| Compound | Space group | Case | Functional | Remark | Result |
|---|---|---|---|---|---|
| gaseous Se(vinyl)2 | - | name: divinylselenium | G0W0@ωB97X-D3(BJ)//ωB97X-D3(BJ) | not checked against measurements | binding energy of occupied level 11 counted down from the HOMO, degenerate levels counted once 21.9 eV; binding energy of occupied level 12 counted down from the HOMO, degenerate levels counted once 24.5 eV; binding energy of occupied level 13 counted down from the HOMO, degenerate levels counted once 25.3 eV |
| C | Fd-3m | Si substituting for C at the Lomer dislocation, Burgers vector 1/2⟨110⟩, line along ⟨110⟩, glide plane (001), core structure: 5/7 ring, one defect per 10.1 Å of line | DFT (r2SCAN) | the crystal between the cell's cores is strongly sheared | shortest interatomic distance to Si at the core in charge state 0 1.79 Å; Löwdin charge on Si at the dislocation core in charge state 0 1.11 e; lowest-energy site to core center distance (q = 0) 1.4 Å; Voronoi excess volume, before segregation, of its most favourable core site at charge 0 29.4 % |